Computed values

At the r2SCAN level, an O atom (bonded to 3 Ga; 2.86 Å from the defect) at an O vacancy (charge +2; the missing O was bonded to 3 Ga; nearest metals Ga at 1.9 Å, Ga at 2.1 Å, Ga at 2.4 Å, Ga at 3.1 Å and In at 3.3 Å) in amorphous In-Ga oxide (In:Ga = 1:2) (remark: not checked against measurements; a learned potential made the glass; without the cell's charged background, about 0.2 eV higher per unit of positive charge; with the core hole its sign may differ) shows an initial-state O 1s core-level shift (CLS) from the mean O binding energy in the defect-free film of 0.52 eV and an initial-state O 1s core-level shift (CLS) from the same atom's binding energy in the pristine structure of 0.20 eV.